Computed values

Crystal, Symmetry, System, Theory, Remark, "E − E(C222 order, 67% unlike pairs) [meV/atom]"
SnSi2O6, C222, P2 order with 67% unlike pairs, DFT-LDA, doubtful: it includes the strain energy of another functional's geometry, 18.91